## bare AlN(10-10), surface N atom (bonded to 3 Al, and to Hf of the adsorbate; 0.1 Å above the adsorbate-free surface's top heavy atom) beside intact adsorbed Hf(NMe2)4, coverage 0.59 per nm²
HSE06 ΔSCF on r2SCAN+rVV10 geometries results
remark: its lab check passed, but had no case like this; partly dissociated, with a bond stretched by over 18%
N 1s binding energy (referenced to the vacuum level of the adsorbate-free surface, calibrated to one measured line): 401.49 eV
N 1s BE shift from the substrate signal: 0.37 eV

## gas-phase oxidative addition MoHCp(CO)2 + SiH2Cl2 → MoH(SiH2Cl)CpCl(CO)2
PW6B95-D3(BJ)//ωB97X-D3(BJ) results
remark: the same calculation in ωB97M-V missed its lab check on transition metals' reaction enthalpies
enthalpy change of the reaction at 298 K: -112.5 kJ mol⁻¹

## gas-phase dissociative electron attachment e⁻ + BMe2(CH2Ph) → BMe(CH2Ph) + CH3⁻
B2GP-PLYP-D3(BJ)//ωB97X-D3(BJ) results
remark: not checked against measurements
thermochemical onset at 0 K: 4.40 eV

## monoclinic ZrO2, complex formed by Mg replacing Zr and F replacing O (MgZr–FO), charge 0, spin 1/2, on the O site with 3 Zr at a mean 2.09 Å, about C1 symmetry, nucleus: O with 3 Zr at 2.05 to 2.21 Å, 2.66 Å from the atom with the most spin
DD-PBE0 on HSE06 geometries results
remark: this charge is never the stable one
Fermi contact hyperfine coupling a_iso of ¹⁷O: -12.6 MHz
¹⁷O anisotropic HFCC A_aniso (A∥ = A_iso + 2A_aniso): -11.1 MHz
¹⁷O quadrupolar coupling constant C_Q: -1.45 MHz
net unpaired spin inside the atomic Voronoi polyhedron: 0.064 electrons

## aminated monoclinic HfO2(001) (bridging NH2: 3.8 nm⁻², bridging OH: 3.8 nm⁻²), O atom (in OH; bonded to H, and to 2 Hf of the surface) of reacted H2O (split into OH (on Hf) and H (on N)), adsorption density 0.95 nm⁻²
r2SCAN ΔSCF on r2SCAN+rVV10 geometries results
remark: its lab check passed, but had no case like this; the surface is metastable, as it has a lower form; other products may be lower
O 1s binding energy (referenced to the vacuum level of the adsorbate-free surface, calibrated to one measured line): 535.90 eV
O 1s BE shift from the substrate signal: 1.19 eV
initial-state O 1s chemical shift referenced to the substrate signal: 0.09 eV
O 1s final-state shift vs. the substrate line: 1.10 eV

## an O vacancy near the interface of amorphous La2O3 on amorphous HfO2, 1.2 Å into the amorphous La2O3 from interface 1, at a site bonded to 1 Hf + 3 La
HSE06 results
remark: one site in one model; this method missed its lab check
isotropic 177Hf hyperfine parameter at the most spin-polarized atom in charge state -1: 89.1 MHz

## dissociation of Ta(NH2)I4* into Ta(NH2)I3* and I* on N-terminated ε-TaN(10-11)
rev-vdW-DF2 results
absolute value of the transition-state imaginary frequency, frozen slab: 40 1/cm
E_ZPE(TS) − E_ZPE(IS): 0.00 eV

## GaAl3P4 in No. 215, Ni replacing Al (NiAl), atomically ordered alloy
r2SCAN with HSE06 band edges results
remark: less sure for a partly filled d or f shell; a charge may not be stable; this method missed its lab check
double acceptor level (−2/−1) above E_v: 2.11 eV
double acceptor level (−2/−1) below E_c: 0.19 eV

## a-HfO2 on monolayer WSe2, Hf atom (bonded to 6 O at 1.97 to 2.25 Å and 1 F at 2.13 Å; bonded to the added F; 2.3 Å into the amorphous HfO2 from the interface) at an O dangling bond (backed by two Hf) with F in place of the O (charge 0; 1.4 Å into the amorphous HfO2 from the interface) in a stack
HSE06 on HSE06+D3(BJ) geometries results
remark: one small model of the interface
net charge on Hf from ground-state IAO population analysis: 1.58 e

## cuprite (Cu2O), complex formed by Zn replacing Cu and Na replacing Cu (ZnCu–NaCu), lowest-energy configuration for each charge state
HSEsol results
remark: its two charges lie on unlike sites or axes; not checked against measurements
donor level (0/+1) above E_v: 1.43 eV
∂(ε(+1/0) − E_VBM)/∂P: -23 meV/GPa
pressure dependence of the (+1/0) level depth below E_C, d(E_C − E_T)/dP: 46 meV/GPa

## CH3CH2I* → CH3CHI* + H* on Rh(111) already carrying 5.0 × 10¹⁴ I adatoms/cm², simulation cell of 1.01 nm² in the surface plane
RPBE//rev-vdW-DF2 results
remark: not checked against measurements
energy change of the surface reaction, each species adsorbed on its own: 0.90 eV

## C-type Y2O3, complex formed by a missing Y atom and Al replacing Y (VY–AlY), lowest-energy configuration for each charge state
HSE06 results
remark: not checked against measurements
P_min (q = -3, E_F at VBM), lowest principal value of the elastic dipole tensor P_ij (P > 0 for expansion): -6.2 eV
intermediate principal value of the force dipole tensor (elastic dipole, positive for dilation of the crystal) in the -3 charge state, E_F at the valence band top: 4.4 eV
maximum principal elastic dipole, charge -3, E_F − E_VBM = 0 (positive for expansion): 16.5 eV

## P21/c HfO2 with 12.5% La on the cation sublattice, 3.12% compensating vacancies on the O sublattice and sequential dopant filling of adjacent (010) cation planes (indexed in the polar cell), Hf28La4O62 cell at its equilibrium lattice parameters
PBEsol results
remark: not checked against measurements
energy referenced to the polar Pca21 structure: -25.3 meV per formula unit

## the aqueous oxidation of the Si-Si bond of Si(SiH3)2F-SiH3 (a cluster model of silicon) by H2O2 with NH3, 3 further explicit waters, etchant at 1 mol/L, its parts already together, multistep oxidation
LC-ωPBE-D3(BJ)/SMD//B3LYP-D4 results
remark: this method missed its lab check; the change with temperature is unreliable
log10 of the reaction rate per bond in 1/s from the Eyring equation at 80 °C with the preassociated etchant complex at 1 M: 3.6

## gas-phase ligand-exchange TS for Ti(CH3)Cl3 + SiCl4 → TiCl4 + SiCl3CH3, reaction path with 2S+1 = 1
ωB97X-D3(BJ) results
Si···C separation in the nascent bond: 2.28 angstrom
MBO(Si···C) for the bond being formed: 0.52

## hydroxylated α-cristobalite SiO2(101) with 4.9 single silanols per nm², reaction O-H* + Co(acac)3 → O-Co(acac)2* + Hacac (first ligand exchange), 1.63 nm² slab cell
ωB97M-V//r2SCAN+rVV10 results
remark: not checked against measurements
energy of adsorption before reaction, with negative values for bound states: -1.49 eV
energy of the separated products relative to the separated reactants: 0.39 eV
reaction energy ΔE, separated reactants → adsorbed products (before desorption): -1.28 eV
energy required to desorb the gaseous product: 1.67 eV

## B diffusion in the Cu bulk
PBEsol results
remark: the same calculation in r2SCAN missed its lab check
relative energy of substitutional B, referenced to the most stable B state there: 0.09 eV
E(B_i) − E(most stable B state there): 0.00 eV

## Co in Fm-3m, solute Ag on the (111) surface, unreconstructed, with the B step (close-packed, with a triangular microfacet), on the vicinal (332) surface with terraces 11.3 Å wide, one Ag per 7.3 Å of step, relative to Ag in place of a top-layer Co atom in the terrace's middle
PBEsol results
remark: not checked against measurements
substitutional site energy at a step-edge Co position: -0.52 eV
E_site (solute replacing top-layer Co at the step foot): 0.81 eV
E_site (solute adatom attached to the step, μ_Co = E_bulk per atom): -0.49 eV
site energy as a terrace adatom (extra Co atom referenced to the bulk): -0.02 eV

## amorphous phase of In-Ga-Zn-O with 1:3:2 cation stoichiometry, Zn atom (bonded to 4 O; 2.82 Å from the defect) at interstitial H (charge -1; as a hydroxyl; nearest metals Ga at 2.3 Å, Zn at 2.4 Å, Zn at 2.7 Å, In at 2.8 Å and Ga at 2.8 Å)
HSE06 on r2SCAN geometries results
remark: such values missed their lab check; a learned potential made the glass; metals trap two of the electrons, and in HSE06 such forms are almost never as stable as charge +1; includes a lasting rearrangement of the glass
C_Q (e²qQ/h) of ⁶⁷Zn: -21.4 MHz

## RP Sr4Sn3O10, P21/c, zero stress, ideal RP cell axes, a ≤ b
r2SCAN+rVV10 results
remark: not checked against measurements; the Ruddlesden-Popper cell can't hold tilts that may lower it
mean octahedron–anion–octahedron bond angle: 159.9 degrees
max. cell-angle deviation from 90°: 0.2 degrees

## amorphous indium-gallium oxide (3:1 In:Ga), In atom (bonded to 5 O; 2.94 Å from the defect) at an O vacancy holding two H (charge +2; as one H on metal and a hydroxyl; the missing O was bonded to 3 In and 1 Ga; nearest metals Ga at 2.0 Å, In at 2.1 Å, In at 2.2 Å, In at 2.4 Å and In at 3.6 Å)
HSE06 on r2SCAN geometries results
remark: such values missed their lab check, which had only other elements; a learned potential made the glass
¹¹⁵In nuclear quadrupole coupling constant (C_Q): 245 MHz

## Sn substituting for Cu at the Σ5 (310)[001] symmetric tilt grain boundary in θ-CuAl2, with 1.1 solute atoms per square nanometre
RPBE results
remark: not checked against measurements; may include another fault beside the boundary
segregation energy at the most favourable site relative to the corresponding bulk CuAl2 site, negative if bound: -0.25 eV

## BN in No. 216, Sr replacing B (SrB)
DD-RSH-CAM results
remark: not converged with the cell's size; this method missed its lab check on levels
free-to-bound emission linewidth at 300 K (electron capture in charge state 0): 0.66 eV

## initially bare Mo(100), after adsorbing 15.2 H per nm², 0.79 nm² cell
r2SCAN+rVV10 results
remark: from a provisional projection; r2SCAN+rVV10's magnetism here may be an artefact
arithmetic mean of the H-Mo ICOHP over added H atoms bonded to 2 Mo: -2.24 eV
average H–Mo ICOBI of added H atoms coordinated to 2 Mo: 0.36

## a single Al adatom on Ti(0001) under 3% of biaxial compression
RPBE results
remark: not checked against measurements; probably depends on the cell's size; the clean slab's structure differs between functionals
hopping barrier along the easiest diffusion direction: 0.019 eV

## gaseous Al(SiMe3)Cl2, name: dichloro(trimethylsilyl)aluminium
binary-encounter-Bethe (BEB) theory on G0W0 levels//ωB97X-D3(BJ) results
remark: this method missed its lab check
maximum total electron ionization cross section σ_max: 22.9 Å²

## ZrSiO4 in No. 141, complex formed by a missing O atom and a missing O atom (VO–VO), charge -3, spin 1/2, about C1 symmetry, nucleus: Si with 4 O at 1.59 to 1.64 Å, 3.21 Å from the atom with the most spin
r2SCAN on HSE06 geometries results
net unpaired spin inside the atomic Voronoi polyhedron: 0.006 electrons

## TiSi2O6 (amorphous), reaction Si-O + H2O → Si-OH + H-O of one molecule with one Si-O bond, scission of a representative 1.61 Å bond, with 4 O around the attacked silicon and 2 Si subtending 155° at the leaving oxygen
r2SCAN+rVV10 results
remark: this method missed its lab check on reaction energies; a learned potential made the glass; other bonds change too; the search is unsure in glasses with a metal
change in Gibbs free energy on reaction at 1 bar per gaseous species and 25 °C: 0.37 eV
change in Gibbs free energy on reaction at 1 bar per gaseous species and 400 °C: 1.00 eV
change in Gibbs free energy on reaction at 1 bar per gaseous species and 900 °C: 1.79 eV

## aqueous conversion of [La(H2PO4)2(H2O)7]⁺ (tricapped trigonal prismatic, singlet, ligand bound by 2 phosphoryl O, protonated at phosphoryl O ×4) to [La(H2PO4)2(H2O)6]⁺ (square antiprismatic, singlet, ligand bound by 2 phosphoryl O, protonated at phosphoryl O ×4), balanced by liquid water; ligand, in any protonation state: phosphate
r2SCAN-D4/SMD//B3LYP-D4 with no outer waters results
remark: not checked against measurements
standard Gibbs energy change (ΔG°, 25 °C): -4.6 kJ mol⁻¹

## amorphous In-Ga-Zn oxide (In:Ga:Zn = 3:1:1), O atom (bonded to 2 In, 1 Ga and 1 Zn; 3.56 Å from the defect) at an O vacancy (charge +2; the missing O was bonded to 2 In and 2 Zn; nearest metals Zn at 2.2 Å, In at 2.5 Å, Zn at 2.6 Å, In at 2.7 Å and Zn at 3.6 Å)
r2SCAN results
remark: such values missed their lab check; a learned potential made the glass
nuclear quadrupole coupling constant C_Q of ¹⁷O: 2.74 MHz
quadrupole asymmetry parameter η: 0.73

## short-circuited Mo(110)/Pca2_1-ZrO2(001)/Mo(110) heterostructure, 8 cation planes thick, bcc Mo strained to fit the film, abrupt single-domain model, polarization counted from cubic fluorite, with 1/2 N added for each outermost cation at its top interface, polarized toward the top interface, planes counted from the interface that the polarization points away from
r2SCAN+rVV10 results
remark: not checked against measurements
mean Bader charge per cation in cation plane 7: 2.67 e
mean Bader charge per cation in cation plane 8: 2.43 e

## wurtzite BeO, Au interstitial defect (Au(i)), at the lowest point of the migration energy curve
HSE06 results
remark: a rival form or path lies close; not checked against measurements
defect relaxation volume in charge state +1 at E_F = E_VBM: 25.3 Å³
defect relaxation volume in charge state +1 at E_F = E_CBM: 33.3 Å³